DFT results

Formula, System, Theory, Remark, Result
gaseous CF3CHF⁻, "singlet, anion of: 1,2,2,2-tetrafluoroethyl radical", ωB97X-D3(BJ), -, least positive Hirshfeld charge on one F atom -0.23 e; most positive Hirshfeld charge on one F atom -0.14 e; Hirshfeld charge on the CH group -0.41 e; Hirshfeld charge on the C atom that bears no H 0.10 e
gaseous CH2FCF3⁻, "doublet, much stretched, anion of: 1,1,1,2-tetrafluoroethane", ωB97X-D3(BJ), the ion is at best metastable, least positive Hirshfeld charge on one F atom -0.60 e; most positive Hirshfeld charge on one F atom -0.11 e; lowest Hirshfeld spin population on one F atom 0.01; highest Hirshfeld spin population on one F atom 0.22
gaseous c-C4F7, name: heptafluorocyclobutyl radical, ωB97X-D3(BJ), -, least positive Hirshfeld charge on one F atom -0.07 e; most positive Hirshfeld charge on one F atom -0.01 e; least positive Hirshfeld charge on one C atom 0.06 e; most positive Hirshfeld charge on one C atom 0.12 e; lowest Hirshfeld spin population on one F atom 0.01; highest Hirshfeld spin population on one F atom 0.13
gaseous C2F3⁺, "triplet, cation of: trifluorovinyl radical", ωB97X-D3(BJ), a ground state's spin is unsure, least positive Hirshfeld charge on one F atom 0.11 e; most positive Hirshfeld charge on one F atom 0.14 e; least positive Hirshfeld charge on one C atom 0.30 e; most positive Hirshfeld charge on one C atom 0.35 e; lowest Hirshfeld spin population on one F atom 0.09; highest Hirshfeld spin population on one F atom 0.26
gaseous i-C3F7CN⁻, "doublet, much stretched, anion of: heptafluoroisobutyronitrile", ωB97X-D3(BJ), -, least positive Hirshfeld charge on one F atom -0.40 e; most positive Hirshfeld charge on one F atom -0.08 e; least positive Hirshfeld charge on one C atom -0.14 e; most positive Hirshfeld charge on one C atom 0.19 e; Hirshfeld charge on the N atom -0.29 e; lowest Hirshfeld spin population on one F atom 0.01
gaseous C6F12O⁻, "doublet, anion of: perfluoro(2-methyl-3-pentanone)", ωB97X-D3(BJ), -, least positive Hirshfeld charge on one F atom -0.13 e; most positive Hirshfeld charge on one F atom -0.08 e; least positive Hirshfeld charge on one C atom -0.13 e; most positive Hirshfeld charge on one C atom 0.19 e; Hirshfeld charge on the O atom -0.37 e; lowest Hirshfeld spin population on one F atom 0.00
gaseous CF3CH2OCF2CHF2⁻, "doublet, in loosely held pieces, anion of: 1,1,2,2-tetrafluoroethyl 2,2,2-trifluoroethyl ether", ωB97X-D3(BJ), -, least positive Hirshfeld charge on one F atom -0.21 e; most positive Hirshfeld charge on one F atom -0.09 e; Hirshfeld charge on the O atom -0.42 e; lowest Hirshfeld spin population on one F atom 0.00; highest Hirshfeld spin population on one F atom 0.03; Hirshfeld spin population on the O atom 0.00
gaseous C2F5, name: pentafluoroethyl radical, ωB97X-D3(BJ), -, least positive Hirshfeld charge on one F atom -0.07 e; most positive Hirshfeld charge on one F atom -0.05 e; least positive Hirshfeld charge on one C atom 0.10 e; most positive Hirshfeld charge on one C atom 0.20 e; lowest Hirshfeld spin population on one F atom 0.00; highest Hirshfeld spin population on one F atom 0.11